Computed values

With B3LYP, we obtain for orthorhombic SrTiO3 (#38) a computed band gap of 3.7 eV. In experiments on SrTiO3 (cubic perovskite, Pm-3m), the band gap is 3.25 eV.

Calculations on Si substituting for N in Zr2N2Se (P63/mmc) (1 in 16) with DFT-LDA (remark: doubtful) yield a total magnetization of the cell of 0.185 Bohr magnetons and a maximum local spin moment of 0.022 Bohr magnetons.

Calculations on N_P in chalcopyrite MgGeP2 (substitution level 1/16) with rev-vdW-DF2 yield a computed largest gap near E_F of 1.213 eV and a computed energy gap between occupied and unoccupied states of 1.213 eV. Measurements on undoped MgGeP2 (sphalerite, F-43m) find a band gap of 2.0 eV.

Calculations on the (001) surface of HfTaC2 (P4/nmm) (9.0 Å film) with HSE yield a computed band gap of 0.0 eV.

With MACE-MPA-0 (machine-learned potential), we obtain for tetragonal NbSiSb(100) (#129) (7.3 Å thick) a surface formation energy of 1.4 J/m^2.

With SCAN, we obtain for Cu2Ag4ZnO8 (I4/mmm) a computed band gap of 0.0 eV.

With HSE, we obtain for the (10-10) surface of hR24-WB3 (R-3m) (7.5 Å film) a computed band gap of 0.0 eV.

Calculations on rhombohedral ordered Mg0.8Zn0.2Se (#160) with GGA-PBEsol (remark: without LO-TO splitting) yield a highest-frequency Γ mode without LO–TO splitting of 329 1/cm.

With r²SCAN, we obtain for Ag substituting for Pt (next to 2 In and 10 Pt) in Pt5In (P-62m) (1 in 30) a substitution energy of 0.2 eV.

With r2SCAN+D3(BJ), we obtain for P_O in infinite-layer CaCuO2 (substitution level 1/16) an electronic DOS in a window of about ±0.4 eV centered on the Fermi energy of 0.280 states/eV per atom.

Calculations on neutral H_i in tetragonal CsCl2 (#139) (periodic cell with 30 atoms) with r²SCAN yield a total magnetization of the cell of 1 Bohr magnetons.

With MS-PBEl, we obtain for tetragonal LaIr2Ga2(100) (#129) (6.4 Å thick) a computed band gap of 0.0 eV.